DFT results

C (space group Fd-3m), Be-Mg pair (Be_C–Mg_C), charge +1, spin 1/2, about Cs symmetry, nucleus: C with 3 C at 1.47 to 1.51 Å and 1 Mg at 2.06 Å, 2.84 Å from the atom with the most spin by HSE => ¹³C Fermi contact term a -13.4 MHz, dipolar part of the ¹³C hyperfine interaction, (A∥ − A_iso)/2 -18.7 MHz, Voronoi atomic spin population ρ -0.168 electrons, spin-up minus spin-down s occupation in the atom's PAW sphere -0.005 electrons, atomic p spin population ρ_p (PAW sphere) -0.103 electrons
3C-SiC (space group F-43m), Al-Al pair (Al_Si–Al_Si), 3C polytype, charge -1, spin 1/2, about C2v symmetry, nucleus: C with 4 Si at 1.87 to 1.89 Å, 3.0 Å from the atom with the most spin, mean of 4 alike by HSE => ¹³C Fermi contact term a 2.77 MHz, dipolar part of the ¹³C hyperfine interaction, (A∥ − A_iso)/2 2.81 MHz, Voronoi atomic spin population ρ 0.023 electrons, spin-up minus spin-down s occupation in the atom's PAW sphere 0.001 electrons, atomic p spin population ρ_p (PAW sphere) 0.015 electrons